Simulation summary

Hg3 O6 V2 (P-1); DFT-r2SCAN; formation energy -1.7 eV per atom
B2O3 (P212121); HSE06+D3; magnetic moment per atom 0.0 μB/atom